First-principles data

Within HSE06 hybrid DFT, BaCaAsF(101) surface (P4/nmm) (d_slab = 8.4 Å) (remark: doubtful: the cells may differ in a second way, such as a distortion that only some of them made, so their differences needn't come from the stated change) is found to have a surface formation energy of 0.36 J/m². CuHg₂InSe₄(010) surface (Cm) (d_slab = 4.2 Å) was studied in MACE-MPA-0 (machine-learned potential), where its surface formation energy equals 0.16 J/m².